First-principles data

Compound	Space group	Theory	Result
Sr2NiH4	Pmmn	r²SCAN shifted to the HSE06 gap	n_a(589 nm) 2.58; n_b(589 nm) 2.59; refractive index for 589 nm light polarised parallel to the c-axis 2.60
NiCoF4	Cmmm	r²SCAN+U shifted to the HSE06 gap	n_a(589 nm) 1.56; n_b(589 nm) 1.56; refractive index for 589 nm light polarised parallel to the c-axis 1.58
LaNdS2F2	P4mm	r²SCAN shifted to the HSE06 gap	ordinary-ray index of refraction at a wavelength of 589 nm 2.46; refractive index for 589 nm light polarised parallel to the c-axis 2.27
Tm(OH)2Cl	P21/m	r²SCAN+rVV10 shifted to the HSE06 gap	refractive index at 589 nm for light polarized almost perpendicular to the bc plane 1.78; n_b(589 nm) 1.84; index of refraction at 589 nm for light polarized 6° from the c-axis 1.85
C12H16Br2CuN2O3	P-1	r²SCAN+rVV10 shifted to the HSE06 gap	index of refraction at 589 nm for light polarized 48° from the c-axis 1.62; index of refraction at 29° to the a-axis for a wavelength of 589 nm 1.74; index of refraction at 589 nm for light polarized 42° from the c-axis 1.78
Cs2NiAuBr6	I4/mmm	r²SCAN+U+rVV10 shifted to the HSE06 gap	ordinary-ray index of refraction at a wavelength of 589 nm 3.77; refractive index for 589 nm light polarised parallel to the c-axis 2.58
Cu3NbTe3Se	R3m	r²SCAN+rVV10 shifted to the HSE06 gap	ordinary-ray index of refraction at a wavelength of 589 nm 3.77; refractive index for 589 nm light polarised parallel to the c-axis 3.60
MnSnI4	C2/m	r²SCAN+U+rVV10 shifted to the HSE06 gap	refractive index at 589 nm for light polarized almost perpendicular to the bc plane 2.52; n_b(589 nm) 2.65; index of refraction at 589 nm for light polarized 8° from the c-axis 2.74
TlRuF5	C2/c	r²SCAN shifted to the HSE06 gap	n_b(589 nm) 1.86; refractive index at 589 nm for light polarized almost perpendicular to the bc plane 1.89; index of refraction at 589 nm for light polarized 3° from the c-axis 2.04
Ba4Ti11O26	P1	r²SCAN shifted to the HSE06 gap	n_a(589 nm) 2.15; refractive index at 589 nm in a direction 17° from the b axis 2.18; RI at 589 nm (close to the ab-plane normal) 2.20
Ca3GaAs3	P63/m	r²SCAN+rVV10 shifted to the HSE06 gap	ordinary-ray index of refraction at a wavelength of 589 nm 3.85; refractive index for 589 nm light polarised parallel to the c-axis 3.02
RhF4	Cmmm	r²SCAN+rVV10 shifted to the HSE06 gap	n_a(589 nm) 1.85; n_b(589 nm) 2.34; refractive index for 589 nm light polarised parallel to the c-axis 2.08
Li3UO4	I4/mmm	r²SCAN+U shifted to the HSE06 gap	ordinary-ray index of refraction at a wavelength of 589 nm 1.94; refractive index for 589 nm light polarised parallel to the c-axis 2.06
C8H2CdCl2O4	P21/c	r²SCAN+rVV10 shifted to the HSE06 gap	index of refraction at 589 nm for light polarized 16° from the c-axis 1.64; n_b(589 nm) 1.99; index of refraction at 19° to the a-axis for a wavelength of 589 nm 2.11
BaNH	Cmcm	r²SCAN shifted to the HSE06 gap	n_a(589 nm) 2.15; n_b(589 nm) 2.15; refractive index for 589 nm light polarised parallel to the c-axis 2.10
CsBrO4	I41/amd	r²SCAN shifted to the HSE06 gap	ordinary-ray index of refraction at a wavelength of 589 nm 1.65; refractive index for 589 nm light polarised parallel to the c-axis 1.64
LiTbO2	Pnma	r²SCAN shifted to the HSE06 gap	n_a(589 nm) 1.87; n_b(589 nm) 1.91; refractive index for 589 nm light polarised parallel to the c-axis 1.84
Hg2MoO3(SeO3)	Pbcm	r²SCAN shifted to the HSE06 gap	n_a(589 nm) 2.60; n_b(589 nm) 2.38; refractive index for 589 nm light polarised parallel to the c-axis 2.31
LaAl3AmO7	P21	r²SCAN shifted to the HSE06 gap	refractive index at 589 nm for light polarized almost perpendicular to the bc plane 2.03; n_b(589 nm) 2.10; index of refraction at 589 nm for light polarized 9° from the c-axis 2.20
Na2MgSiSe4	I-4	r²SCAN+rVV10 shifted to the HSE06 gap	ordinary-ray index of refraction at a wavelength of 589 nm 2.26; refractive index for 589 nm light polarised parallel to the c-axis 2.20
LiCaYBr6	P-31c	r²SCAN+rVV10 shifted to the HSE06 gap	ordinary-ray index of refraction at a wavelength of 589 nm 1.89; refractive index for 589 nm light polarised parallel to the c-axis 1.88
Ba2SrBi2	Ibam	r²SCAN+rVV10 shifted to the HSE06 gap	n_a(589 nm) 4.42; n_b(589 nm) 3.47; refractive index for 589 nm light polarised parallel to the c-axis 3.77
Eu3RuO7	Cmcm	r²SCAN shifted to the HSE06 gap	n_a(589 nm) 2.78; n_b(589 nm) 2.72; refractive index for 589 nm light polarised parallel to the c-axis 2.64
C24H24Cl6Cu2N4O8	P-1	r²SCAN+rVV10 shifted to the HSE06 gap	refractive index at 589 nm in a direction 16° from the b axis 1.57; index of refraction at 589 nm for light polarized 37° from the c-axis 1.70; index of refraction at 51° to the a-axis for a wavelength of 589 nm 1.83
Fr2P3	Fmmm	r²SCAN+rVV10 shifted to the HSE06 gap	n_a(589 nm) 3.51; n_b(589 nm) 2.33; refractive index for 589 nm light polarised parallel to the c-axis 4.42
TlBa2NpO6	C2/m	r²SCAN shifted to the HSE06 gap	refractive index at 589 nm for light polarized almost perpendicular to the bc plane 2.27; n_b(589 nm) 2.28; index of refraction at 589 nm for light polarized 3° from the c-axis 2.32
Cs2HgZn2H6	P-1	r²SCAN shifted to the HSE06 gap	index of refraction at 34° to the a-axis for a wavelength of 589 nm 1.86; refractive index at 589 nm in a direction 42° from the b axis 1.91; index of refraction at 589 nm for light polarized 52° from the c-axis 1.94
K4ZnW3O12	P-1	r²SCAN shifted to the HSE06 gap	index of refraction at 50° to the a-axis for a wavelength of 589 nm 1.75; index of refraction at 589 nm for light polarized 15° from the c-axis 1.76; refractive index at 589 nm in a direction 35° from the b axis 1.77
KBaSbS4	P21/m	r²SCAN+rVV10 shifted to the HSE06 gap	index of refraction at 589 nm for light polarized 40° from the c-axis 2.17; index of refraction at 23° to the a-axis for a wavelength of 589 nm 2.22; n_b(589 nm) 2.22
C4H8N2NiO6	P21/c	r²SCAN+U+rVV10 shifted to the HSE06 gap	n_b(589 nm) 1.53; index of refraction at 29° to the a-axis for a wavelength of 589 nm 1.58; index of refraction at 589 nm for light polarized 57° from the c-axis 1.64
K3Ac2PuO6	C2/m	r²SCAN shifted to the HSE06 gap	RI at 589 nm (close to the ab-plane normal) 1.84; refractive index at 589 nm in a direction 6° from the b axis 1.97; index of refraction at 8° to the a-axis for a wavelength of 589 nm 1.99
Ba3ScGa2O8	C2/m	r²SCAN shifted to the HSE06 gap	n_b(589 nm) 1.88; index of refraction at 589 nm for light polarized 4° from the c-axis 1.98; refractive index at 589 nm for light polarized almost perpendicular to the bc plane 2.21